Calculated properties

The (0001) surface of In2S3 in R-3c (11.6 Å film) was studied in PW91, where its E_vac − E_CBM equals 5.93 eV.

Within GGA-PBEsol, the orthorhombic YSc2N3 (001) surface in Cmcm (film 11.7 angstroms in thickness) is found to have an E_vac − E_CBM of 3.28 eV.

A 2D sheet of alpha-SnO (1-layer slab) was studied in vdW-DF-cx, where its E_vac − E_CBM equals 2.20 eV. As measured, SnO (P4/nmm) has an electron affinity of 3.8 eV (printed film about 4 nm thick, UPS).

the orthorhombic TiWO5 (100) surface in Pmn21 (film 7.6 angstroms in thickness) was studied in GGA-PBEsol, where its E_vac − E_CBM equals 4.95 eV.

the cubic AlSb (110) surface in F-43m (film 8.8 angstroms in thickness) was studied in HSE06@PBE, where its E_vac − E_CBM equals 3.77 eV. In the lab, it shows an electron affinity of 3.65 eV (single crystal, (110) face, photoelectric threshold minus gap).

the monoclinic ordered Cs0.5Rb0.5GaS2 (100) surface in C2 (film 7.1 angstroms in thickness) was studied in PBE+D4, where its E_vac − E_CBM equals 1.73 eV.

the monoclinic ordered Mg0.8Zn0.2O (100) surface in C2/m (film 8.6 angstroms in thickness) was studied in r²SCAN, where its E_vac − E_CBM equals 4.00 eV.

the wurtzite AgBr (11-20) surface in P63mc (film 13.1 angstroms in thickness) was studied in DFT-LDA, where its E_vac − E_CBM equals 4.97 eV. Experiment gives AgBr (Fm-3m) an electron affinity of 3.5 eV.